DFT results

With DD-r2SCANH, we obtain for a Ca_Ba center in Ba2SrHf2O7 [#139] (sublattice concentration 1/4) a calculated width of the largest electronic gap close to EF of 6.348 eV and a calculated energy gap between occupied and unoccupied states of 6.348 eV.